[PET-OMAD-S (machine-learned potential)] RuAl2 [I4/mmm]: volume per atom = 13.7 A^3/atom
[GGA-PBEsol] Zr2Cu2GaAl [P-6m2]: DOS near E_F (about ±0.2 eV) = 0.823 states/eV per atom, Voigt–Reuss–Hill shear modulus = 69.36 GPa, VRH-averaged elastic modulus E = 176.6 GPa, elastic stiffness constant C11 = 238.9 GPa, elastic stiffness constant C12 = 79.30 GPa, elastic stiffness constant C13 = 97.43 GPa
[GGA-PBEsol] TiAl3-type InPd3, under biaxial strain of +2% in the (110) plane: DOS near E_F (about ±0.2 eV) = 0.485 states/eV per atom, ⟨v_F⟩ = 5.572 10⁵ m/s, strain energy per atom = 8.564 meV atom⁻¹, ⟨σ_∥⟩ (tension positive) = 4.343 GPa
[EV93] rhombohedral GaIn4PAs4 [R3m] (remark: doubtful: the gap is so narrow that the bands may be inverted): hole conductivity effective mass (directional harmonic mean) = 0.084 m_0
[optB88-vdW] tetragonal BaPt2As (barium platinum arsenide) [I-42d]: volume per atom = 28.1 A^3/atom
[rMS-RPBEl] hexagonal AsSBr [P63mc]: hole conductivity effective mass (directional harmonic mean) = 1.052 m_0
[r²SCAN+D3(BJ)-ATM] CaSn3O4 [P-62c]: ΔE_f = -1.80 eV/atom
[GGA-PBEsol] Y4RuNi3 [P4/mmm]: DOS near E_F (about ±0.2 eV) = 0.542 states/eV per atom, Voigt–Reuss–Hill shear modulus = 42.76 GPa, VRH-averaged elastic modulus E = 112.2 GPa, elastic stiffness constant C11 = 176.2 GPa, elastic stiffness constant C12 = 58.49 GPa, elastic stiffness constant C13 = 66.99 GPa